Calculated properties

four-coordinate vacancy in HfO₂ at a relative chemical potential Δμ(O) of −2 eV
functional: VASP (PBEsol, Makov-Payne)
thermal trap depth (1st electron): 1.83 eV
E_relax for the first trapped electron: 1.11 eV
vertical trap depth of the first electron: 2.94 eV
E_bind: 0.000 eV